Within r2SCAN, Pt4Ni3Ta in I4/mmm is found to have a Ta 5d electron count per atom (filled states) of 3.8, a Ta 5d-band center vs. E_F (occupied states) of -4.03 eV, a Ni 3d electron count per atom (filled states) of 8.8, a Ni 3d-band center vs. E_F (occupied states) of -1.81 eV, a Pt 5d electron count per atom (filled states) of 8.9 and a Pt 5d-band center vs. E_F (occupied states) of -4.04 eV.

Within r2SCAN, Gd2ReO5 in I4/m is found to have an E above hull of 7 meV atom⁻¹, an E_coh per atom of 6.74 eV per atom, a calculated density of 8.89 g/cm^3 and a ΔH_f (incl. SOC) of -3.002 eV per atom.

Within HSE06, UPaCs2S6 in Fm-3m is found to have a calculated electronic band gap of 1.60 eV.

Within r2SCAN+U, W2CrLi4SbO12 in P1 is found to have a m*_DOS (electrons) of 0.82 m0, a N_C (300 K) of 1.9e+19 cm⁻³, a separation between the lowest conduction band and the next one of the same spin of 0.48 eV, a hole eff. mass of 4.5 m0, a m_dh* of 6.2 m0 and an effective density of states in the valence band at 300 K of 3.9e+20 cm⁻³.

Within r2SCAN, SnCo2La2 in Cmmm is found to have an avg. Bader vol. (La) of 23.2 Å^3, an avg. Bader vol. (Co) of 19.0 Å^3 and an avg. Bader vol. (Sn) of 34.3 Å^3.

Within r2SCAN, AuZn7 in Fm-3m is found to have a gold 5d density of states at the Fermi energy per eV per gold atom of 0.10 and a zinc 3d density of states at the Fermi energy per eV per zinc atom of 0.010.

Within r2SCAN, Au2GeSb in R-3m is found to have an ε_2^inter(3 eV) of 7.7 and an ε_2^inter(5 eV) of 3.3.

Ag9Pd4Sc11 in Cmmm was studied in r2SCAN, where its ΔE_f equals -0.45 eV per atom.

Within HSE06, GaLi3H6 in P2_1/c is found to have a calculated minimum direct energy gap of 3.43 eV and a calculated band gap with SOC of 3.42 eV.

Cu3Mo2O10H2 in P-1 was studied in r2SCAN+U, where its E above hull equals 0.0 meV atom⁻¹ and its calculated density equals 4.35 g/cm^3. Experimentally, Cu3Mo2O10H2 (lindgrenite, P21/c) has a density of 4.26 g/cm³.

Sn2GaNaBr6 in R3 was studied in r2SCAN+rVV10, where its calculated electronic band gap equals 2.63 eV.

Within r2SCAN, Mg2Cu2Al in Immm is found to have a real relative permittivity (n² − k²) at 633 nm of -7.8 and an Im(ε) at 633 nm of 13.